Simulation summary

Calculations on trigonal C2Na2Pt in P-3m1 with r2SCAN+rVV10 yield an atomic volume of 18 A^3/atom.
Calculations on La3FeSb6 in C222 with r²SCAN yield an atomic volume of 30 A^3/atom.
With r²SCAN, we obtain for rhombohedral C2ScZr in R-3m an atomic volume of 13 A^3/atom.
Calculations on cubic MoO3Rb in Pm-3m with r²SCAN yield an atomic volume of 12 A^3/atom.
With r²SCAN, we obtain for NiZn2 in P4/mmm an atomic volume of 15 A^3/atom.
Calculations on monoclinic CsOS2V in C2/m with GGA-PBE yield an atomic volume of 34 A^3/atom.
Calculations on cubic Co2VZn in Fm-3m with r²SCAN yield an atomic volume of 12 A^3/atom.
Calculations on Ag2HgSnS4 in I-42m with GGA-PBE yield an atomic volume of 25 A^3/atom.
Calculations on rhombohedral AgP2Sn2 in R-3m with r²SCAN yield an atomic volume of 23 A^3/atom.
With r²SCAN, we obtain for NiCuZn2 in I4/mmm an atomic volume of 12 A^3/atom.
With r2SCAN+U, we obtain for Ni9Fe4O15 in P3 an atomic volume of 10 A^3/atom.
With r²SCAN, we obtain for rhombohedral Ni3Pt3V2 in R-3m an atomic volume of 13 A^3/atom.